Computed values

Task: estimate the RPBE//rev-vdW-DF2 result for CH<sub>3</sub>CCHCCH<sub>3</sub>* → CH<sub>3</sub>CCHCCH<sub>2</sub>* + H* on Al-terminated θ-CuAl<sub>2</sub>(001) with 10.9 O/nm² preadsorbed (slab cell with a surface area of 1.46 nm²) (remark: the surface itself rearranges; the layer rearranges into a higher form than its reference, and a lower one may exist; the layer has a lower arrangement that the search missed; the barrier may be too high, as the path starts above the reactants' lowest state; may include a further rebuilding of the surface).
Answer: activation energy of the reverse reaction from the separately adsorbed products 2.31 eV

Q: What does r²SCAN ΔSCF on r²SCAN+rVV10 geometries give for a surface W atom (bonded to 10 W, and to O of the adsorbate; level with the adsorbate-free surface's top heavy atom; one of 3 alike) beside intact adsorbed HCOOH on bare W(110) surface (surface coverage 0.88 nm⁻²) (remark: its lab check passed, but had no case like this)?
A: The W 4f7/2 XPS peak position on a Fermi-referenced binding-energy scale calibrated with one measured line is 31.38 eV, the W 4f7/2 chemical shift referenced to the substrate's own W 4f7/2 line is -0.01 eV, the W 4f7/2 core-level shift excluding final-state screening, relative to the same line of the substrate is 0.17 eV and the W 4f7/2 final-state shift vs. the substrate line is -0.18 eV.

Task: estimate the ωB97X-D3(BJ) result for the homogeneous gas-phase protolytic reaction between SiH(CH<sub>3</sub>)<sub>3</sub> and N<sub>2</sub>H<sub>4</sub> producing Si(CH<sub>3</sub>)<sub>3</sub>(NHNH<sub>2</sub>) and H<sub>2</sub>.
Answer: ΔS‡ (298 K, 1 bar, singlet path, vs. separated reactants) -158.8 J/(mol K) and zero-point energy correction to the activation enthalpy from separated reactants (singlet pathway) -7.5 kJ mol⁻¹

Q: What does DFT-HSE06 give for a Cu<sub>i</sub> center in trigonal YOF (remark: a lower state may be missing; the carriers may be the host's own; a charge may not be stable; this method missed its lab check)?
A: The most positive stable charge is 3 e.

Q: What does CCSD(T)//PBE0-D3(BJ) give for the gas-phase reaction [YH3]2 → 2 YH3 (remark: not checked against measurements)?
A: The reaction enthalpy for dissociation at 298 K is 284.7 kJ mol⁻¹.

Q: What does rev-vdW-DF2//r²SCAN+rVV10 give for the reaction PH3(g) → PH2* + H* (dissociative adsorption) at the two atoms of one dimer (bare Si and bare Si) on clean Ge(001)-2×1, with its top layer of Si (2.56 nm² cell) (remark: not checked against measurements)?
A: The E<sub>ads</sub> of the unreacted molecule (negative = bound) is -1.07 eV and the product energy referenced to the separated reactants is -2.08 eV.

Q: What does rev-vdW-DF2 give for the reaction MoNI* → MoN* + I* on Mo/N-terminated β-Mo2N(001) (remark: this method missed its lab check)?
A: The forward barrier E<sub>a</sub>,fwd, referenced to the adsorbed reactant is 0.22 eV.

Q: What does DFT-r2SCAN give for an O atom (bonded to 1 In, 1 Ga and 1 Zn; 3.47 Å from the defect) at interstitial H (charge -1; as a hydroxyl; nearest metals Zn at 2.3 Å, Ga at 2.5 Å, Ga at 2.5 Å, Zn at 2.6 Å and Zn at 2.8 Å) in amorphous In-Ga-Zn oxide (In:Ga:Zn = 2:1:2) (remark: not checked against measurements; a learned potential made the glass; metals trap two of the electrons, and in HSE06 such forms are almost never as stable as charge +1; without the cell's charged background, about 0.2 eV higher per unit of positive charge; with the core hole its sign may differ)?
A: The O 1s BE shift (initial state only) vs. mean O BE of the defect-free film is 0.20 eV and the initial-state oxygen 1s core-electron binding energy minus that of the same atom without the defect is 0.13 eV.

Task: estimate the DFT-r2SCAN result for an ordered alloy with As on 1 of 8 Si sites in Si in Fd-3m (neutral Si7As cell of symmetry P-43m, in tension along [111], other stresses relaxed).
Answer: true tensile stress at 15% strain 13.8 GPa, true tensile stress at 17.5% strain 14.5 GPa, true tensile stress at 20% strain 14.9 GPa, true tensile stress at 22.5% strain 14.9 GPa and true tensile stress at 25% strain 14.5 GPa

Task: estimate the optB88-vdW//r²SCAN+rVV10 result for dicarbonyl(methylcyclopentadienyl)(nitrosyl)molybdenum adsorbed on amorphous SiO<sub>2</sub> surface bearing 4.1 OH groups per nm² (in-plane cell area 1.45 nm²) (remark: not checked against measurements; one patch of a glass that a learned potential made; the slab has a lower form).
Answer: non-dissociative adsorption energy (negative if bound) -1.40 eV

Task: estimate the DFT-HSE06 result for O-vacancy defect near the interface of an amorphous HfO<sub>2</sub> film on amorphous Al<sub>2</sub>O<sub>3</sub> (site in the amorphous HfO<sub>2</sub> film, 0.5 Å off interface 2, bonds to 1 aluminum and 3 hafnium) (remark: one site in one model; a metastable level; not converged with the cell's size; a lower structure may be missing; this method missed its lab check).
Answer: E<sub>t</sub> − E<sub>v</sub> (+2/+1), a-HfO<sub>2</sub> 4.35 eV, E<sub>c</sub> − E(+2/+1), amorphous HfO<sub>2</sub> 1.21 eV, E<sub>t</sub> − E<sub>v</sub> (+2/+1), a-Al<sub>2</sub>O<sub>3</sub> 4.10 eV and E<sub>c</sub> − E(+2/+1), amorphous Al<sub>2</sub>O<sub>3</sub> 1.34 eV

Task: estimate the transition-state theory on optB88-vdW//r²SCAN+rVV10 result for the reaction [C5H7O2]* + Ti(NMe2)4 → NMe2* + [C5H7O2]Ti(NMe2)3 (Ti(NMe2)4 = tetrakis(dimethylamido)titanium) at a full inhibitor layer of acetylacetone (enol) (bound by Hacac + NH2* → C5H7O2* + NH3; 3.4 per nm²), less one molecule per cell, on amorphous Si3N4 with 4.3 NH2 and 4.3 NH per nm² (1.16 nm² cell, gas at 10 Pa) (remark: not checked against measurements; from a constrained structure, not a true saddle; its edge-sharing tetrahedra may be unusually reactive; one patch of a glass that a learned potential made; the final products' energy is unknown; the slab has a lower form; with estimated vibrations).
Answer: log10 of the net rate per site in s⁻¹ at 150 °C, ignoring competing reactions -40.0, log10 of the net rate per site in s⁻¹ at 250 °C, ignoring competing reactions -33.2 and log10 of the net rate per site in s⁻¹ at 350 °C, ignoring competing reactions -28.5

Q: What does LAK on r²SCAN geometries give for an O atom (bonded to 1 In and 3 Zn at 1.93 to 2.32 Å) in amorphous multicomponent oxide with In, Ga and Zn cations in a mole ratio of 4:2:3 (defect-free, melt-quenched sample 4) (remark: such values missed their lab check; a learned potential made the glass)?
A: The ¹⁷O quadrupole coupling constant (C_Q) is 2.84 MHz.

Q: What does transition-state theory on r²SCAN+rVV10 give for the reaction OH* + PhPO3H2 → C6H6O3P* + H2O (PhPO3H2 = phenylphosphonic acid) on amorphous Al2O3 with 7.2 OH per nm² (1.11 nm² cell, gas at 10 Pa) (remark: not checked against measurements; one patch of a glass that a learned potential made; the slab has a lower form; with estimated vibrations)?
A: The E<sub>a</sub>,des of the gaseous product at 250 °C (Arrhenius) is 1.02 eV, the log10 of the prefactor of desorption of the gaseous product in s⁻¹ at 250 °C is 16.4 and the log10[k<sub>des</sub>(product) (s⁻¹)] at 250 °C is 6.6.

Q: What does PBE0-D3(BJ)//ωB97X-D3(BJ) give for the gas-phase dissociative electron attachment e⁻ + SnF4(PH3) → SnF4⁻ + PH3 (remark: not checked against measurements)?
A: The thermochemical onset at 0 K is -1.88 eV.

Task: estimate the r²SCAN+rVV10 result for the etch step *ReBr2 + *Br → ReBr3(g) (the Re is an adatom, and takes Br from the terrace) on Re(0001) with 3.8 Br per nm² on its terrace (1.05 nm² cell) (remark: not checked against measurements; other bonds change too).
Answer: reaction energy with the adsorbed products as the final state 0.90 eV